First-principles data

Calculations on the gas-phase protolysis Pt(MeCp)(CH3)3 + (CH3)3CNH2 → Pt((CH3)3CNH)(MeCp)(CH3)2 + CH4 with PW6B95-D3(BJ)//ωB97X-D3(BJ) (remark: the same calculation in ωB97M-V missed its lab check on transition metals' reaction enthalpies) yield a H(products) − H(reactants) at 298 K of 21.3 kJ mol⁻¹. Calculations on the gas-phase protolysis SiBr2F2 + HF → SiBrF3 + HBr with r²SCAN-D4//ωB97X-D3(BJ) yield a H(products) − H(reactants) at 298 K of -65.9 kJ mol⁻¹. With CCSD(T)//PBE0-D3(BJ), we obtain for the gas-phase reaction IrBr3 + NH3 → IrBr2(NH2) + HBr (remark: not checked against measurements; a ground state's spin is unsure; the program warned about an electronic state) a molar enthalpy of reaction, Δ_rH_m, at 298 K of 7.5 kJ mol⁻¹. Calculations on the protolytic elimination of HCl from AlCl3 + HBr to form AlBrCl2 in the gas phase with PW6B95-D3(BJ)//ωB97X-D3(BJ) yield a H(products) − H(reactants) at 298 K of 1.0 kJ mol⁻¹. Calculations on the gas-phase protolysis AlH(CH3)(OH) + H2O → AlH(OH)2 + CH4 with ωB97M-V//ωB97X-D3(BJ) yield a H(products) − H(reactants) at 298 K of -138.9 kJ mol⁻¹, a ΔG of reaction at 100 °C and 1 bar of -132.3 kJ mol⁻¹, a ΔG of reaction at 200 °C and 1 bar of -130.8 kJ mol⁻¹, a ΔG of reaction at 300 °C and 1 bar of -129.3 kJ mol⁻¹ and a ΔG of reaction at 400 °C and 1 bar of -127.7 kJ mol⁻¹. With r²SCAN-D4//ωB97X-D3(BJ), we obtain for the gas-phase ligand exchange NbH3Cp2 + SiH2Cl2 → NbH2Cp2Cl + SiH3Cl (remark: not checked against measurements) a H(products) − H(reactants) at 298 K of 15.7 kJ mol⁻¹. Calculations on the reaction of Rh(CH$_{2}$CHCH$_{2}$)$_{3}$ with CH$_{3}$SH to form Rh(CH$_{2}$CHCH$_{2}$)$_{2}$(CH$_{3}$S) and CH$_{3}$CHCH$_{2}$ in the gas phase with PW6B95-D3(BJ)//ωB97X-D3(BJ) (remark: the same calculation in ωB97M-V missed its lab check on transition metals' reaction enthalpies) yield a H(products) − H(reactants) at 298 K of -22.9 kJ mol⁻¹. With CCSD(T)//ωB97X-D3(BJ), we obtain for the exchange reaction ReF$_{6}$(g) + SiH(CH$_{3}$)$_{3}$(g) → ReHF$_{5}$(g) + SiF(CH$_{3}$)$_{3}$(g) (remark: not checked against measurements; strong spin-orbit coupling is left out) a H(products) − H(reactants) at 298 K of -81.0 kJ mol⁻¹. Calculations on the gas-phase ligand exchange Ti(N(CH3)2)3Cp + SiH2Cl2 → Ti(N(CH3)2)2CpCl + SiH2ClN(CH3)2 with PBE0-D3(BJ)//ωB97X-D3(BJ) (remark: not checked against measurements) yield a H(products) − H(reactants) at 298 K of -85.9 kJ mol⁻¹. With r²SCAN-D4//ωB97X-D3(BJ), we obtain for the exchange reaction WH$_{2}$Br$_{3}$(g) + BH$_{3}$(g) → WH$_{3}$Br$_{2}$(g) + BH$_{2}$Br(g) (remark: not checked against measurements; strong spin-orbit coupling is left out) a H(products) − H(reactants) at 298 K of 28.3 kJ mol⁻¹. With r²SCAN-D4//ωB97X-D3(BJ), we obtain for gas-phase MoO2F2 + (CH3)2NNH2 ⟶ MoO2(CH3N(CH3)NH)F + HF (remark: the same calculation in ωB97M-V missed its lab check on transition metals' reaction enthalpies) a H(products) − H(reactants) at 298 K of 9.4 kJ mol⁻¹. Calculations on the gas-phase protolysis Co(tmeda)Cl2 + CH3CH(CH3)OH → Co(CH3CH(CH3)O)(tmeda)Cl + HCl (tmeda: tetramethylethylenediamine) with PBE0-D3(BJ)//ωB97X-D3(BJ) (remark: the same calculation in ωB97M-V missed its lab check on transition metals' reaction enthalpies) yield a H(products) − H(reactants) at 298 K of 92.2 kJ mol⁻¹.